{"compound": "amorphous oxide with a metal composition of In:Ga:Zn = 4:2:3", "system": "O atom (bonded to 2 Ga and 2 Zn at 1.84 to 2.37 Å), pristine structure from quench run 2", "method": "LAK on r2SCAN geometries", "remark": "such values missed their lab check; a learned potential made the glass", "¹⁷O quadrupole coupling constant (C_Q) [MHz]": -2.86}
{"compound": "clean (110) surface of tungsten", "system": "reaction AlCl3 → AlCl2* + Cl* at a full inhibitor layer of butanethiol (bound by BuSH → C4H9* + S* + ½ H2; 2.7 per nm²), cell footprint 1.48 nm²", "method": "rev-vdW-DF2//r2SCAN+rVV10", "remark": "not checked against measurements; an unconfirmed saddle; the inhibitors move aside, over an unknown barrier", "ΔE‡ relative to the separated reactants [eV]": -1.39, "activation energy from the adsorbed state [eV]": 0.30}
{"compound": "[Cu(N2H4)(H2O)2]+ in aqueous media", "system": "T-shaped, singlet, ligand bound by 1 amine N; ligand, in any protonation state: hydrazine", "method": "ωB97M-V/SMD//B3LYP-D4 with no outer waters", "WBI of the Cu–N bond to the ligand's amino group": 0.26, "minimum copper–water Wiberg bond index": 0.04, "greatest Cu–Ow Wiberg index among the water ligands": 0.19}
{"compound": "aqueous conversion of [Co(C3H4N2)(OH)(H2O)4]⁺ (octahedral, quartet, ligand bound by 1 ring N, protonated at ring N) to [Co(C3H3N2)(H2O)5]⁺ (octahedral, quartet, ligand bound by 1 ring N)", "system": "balanced by liquid water; ligand, in any protonation state: pyrazole", "method": "ωB97M-V/SMD//B3LYP-D4 with no outer waters", "remark": "not checked against measurements", "standard Gibbs free energy change at 25 °C [kJ/mol]": 8.1}
{"compound": "bulk HfO2", "space_group": "P21/c", "system": "etch reaction HfO2(s) + 4 Htfac(g) → Hf(tfac)4(g) + 2 H2O(g) (tfac = trifluoroacetylacetonate)", "method": "r2SCAN+rVV10", "overall reaction energy per atom removed [eV]": -0.33}
{"compound": "Ta cluster of 6 atoms on the Si(111) surface, each top Si site bearing a single CH3", "system": "lowest-energy geometry found, no chemical reaction with the support", "method": "rev-vdW-DF2", "remark": "the same calculation in r2SCAN+rVV10 missed its lab check", "E_form per atom (vs. bulk metal) [eV]": 3.14, "per-atom atomization energy of the supported cluster, to free atoms and the bare surface [eV]": 5.12}
{"compound": "amorphous organosilicate dielectric (SiCOH) averaging 0.67 methyl groups per silicon atom (simulated as Si27C18O45H54)", "system": "reaction Si-CH3 + NH3 → Si-NH2 + CH4 of one molecule with one Si-CH3 bond, site selected as typical, Si–C distance 1.84 Å, first shell of 3 O and 1 C for the attacked Si, 3 H and 1 Si for the leaving C, Si–C–neighbor angles 109°, 110°, 113°", "method": "PBE0-D3(BJ) on r2SCAN+rVV10 geometries", "remark": "the same calculation in r2SCAN+rVV10 missed its lab check on reaction energies; the glass is a bond-switching model", "final-state energy relative to the free reactant molecule and pristine glass (by-product in the gas phase, negative if exoergic) [eV]": -0.66}
{"compound": "pair of neutral Br and Y atoms in vacuum", "system": "lowest of the calculated electronic states", "method": "scalar-relativistic r2SCAN", "highest occupied molecular orbital energy at a separation of 1.3 Å [eV]": -3.24, "highest occupied molecular orbital energy at a separation of 1.4 Å [eV]": -3.29, "highest occupied molecular orbital energy at a separation of 1.5 Å [eV]": -3.71, "highest occupied molecular orbital energy at a separation of 1.6 Å [eV]": -3.63, "highest occupied molecular orbital energy at a separation of 1.8 Å [eV]": -3.63, "highest occupied molecular orbital energy at a separation of 2 Å [eV]": -3.75}
{"compound": "β-Si3N4", "space_group": "P63/m", "system": "As on Si's site, net spin 0 μB at charge +1 and 1 μB at charge 0", "method": "DD-r2SCAN", "remark": "one charge is never the lowest (negative U); such barriers missed their lab check, and real ones can be far lower", "Marcus barrier height for electron trapping at the defect with charge +1 [eV]": 0.18, "height of the crossing point above the initial-state minimum in the configuration coordinate diagram, hole capture at q = 0 [eV]": 1.38, "Marcus barrier height for hole trapping at the defect with charge 0 [eV]": 1.03}
{"compound": "the gas-phase reaction PdCp(allyl) + HF → PdCpF + propene", "method": "ωB97M(2)//PBE0-D3(BJ)", "remark": "not checked against measurements; the saddle lies below the separated products; the products need a change of spin; the barrier from the reactants' complex may be much higher", "enthalpy of activation at 298 K (one step, relative to separated reactants) [kJ/mol]": 97.5}
{"compound": "O vacancy in the near-interface region of crystalline monoclinic HfO2(001) on amorphous SiO2", "system": "z = 1.9 Å into a-SiO2 (z = 0 at interface 2), bonding neighbors: 2 Si", "method": "TASK", "remark": "one site in one model; a nearby site is lower; a lower state of another sort isn't counted; the same calculation in HSE06 missed its lab check", "effective correlation energy U for defect charge q = +1 [eV]": -2.64}
{"compound": "amorphous Ga-Zn oxide (Ga:Zn = 5:1)", "system": "O atom (bonded to 3 Ga; 3.42 Å from the defect) (the higher in shift of 2 such) at an O vacancy holding one H (charge +1; as H on metal; the missing O was bonded to 2 Ga and 1 Zn; nearest metals Ga at 1.9 Å, Ga at 2.0 Å, Ga at 3.2 Å, Ga at 3.3 Å and Zn at 3.5 Å)", "method": "r²SCAN", "remark": "not checked against measurements; a learned potential made the glass; without the cell's charged background, about 0.2 eV higher per unit of positive charge; with the core hole its sign may differ", "initial-state ΔBE(O 1s) vs. the O mean in the defect-free film [eV]": 0.04, "initial-state contribution to the O 1s binding energy shift, referenced to the same atom with no defect present [eV]": -0.29}